Simulation summary

Q: What does PBEsol at r2SCAN's lattice give for Bi on Si's site next to C on Si's site in diamond cubic Si (space group Fd-3m) (charge 0, C3v symmetry, local vibrational mode: the only one, 2-fold degenerate)?
A: The harmonic mode frequency ω (64-site supercell, Brillouin zone sampled at one point) is 689 1/cm.

Q: What does RPBE at r2SCAN's lattice give for an Al–Li defect pair (Al_Si–Li_i) in quartz (silicon(IV) oxide) (space group P3221) (charge 0, C2 symmetry, local vibrational mode: the only one, mostly of atoms other than the defect's Al, in a phonon gap) (remark: its lab check passed, but had no case like this)?
A: The harm. freq. is 983 1/cm.

Q: What does RPBE at r2SCAN's lattice give for B on Mg's site next to interstitial H in MgO (space group Fm-3m) (charge +2, Cs symmetry, local vibrational mode: the highest of 7, mainly a stretch of O-H)?
A: The harm. freq. is 3425 1/cm.

Q: What does r²SCAN give for an O–H defect pair (O_C–H_i) in 4H-carborundum (4H polytype, charge -1, C1 symmetry, local vibrational mode: the 3rd highest of 4, a bend or wag of H across its bonds to Si and Si)?
A: The harm. freq. is 1221 1/cm.

Q: What does r²SCAN give for a C–C defect pair (C_Si–C_Si) in beta-trisilicon tetranitride (charge +1, Cs symmetry, local vibrational mode: the 2nd highest of 5)?
A: The harm. freq. is 1200 1/cm and the ω_harm (both defect ¹²C → ¹³C) is 1173 1/cm.

Task: estimate the PBEsol at r2SCAN's lattice result for a C–N defect pair (C_O–N_O) in alpha-aluminum(III) oxide (charge -1, C1 symmetry, local vibrational mode: the only one) (remark: its lab check passed, but had no case like this).
Answer: harm. freq. 982 1/cm

Task: estimate the ωB97X-D3(BJ) result for gaseous ZrOCl (name: chlorooxozirconium).
Answer: harm. freq. (mode 1/3, ascending) 176 1/cm, harm. freq. (mode 2/3, ascending) 397 1/cm and harm. freq. (mode 3/3, ascending) 1002 1/cm

Task: estimate the r2SCAN+rVV10 result for the band of the rock of GeH3 bonded to Ge (2 modes per cell) at the reacting site before the step GeH3* → GeH* + H2(g) (at two bonded surface atoms (Ge-GeH3 and Ge-H)) on otherwise H-covered Ge(110) (1.4 nm² cell).
Answer: intensity-weighted ⟨ν̃_harm⟩ 453 1/cm and harmonic frequency with H replaced by D 332 1/cm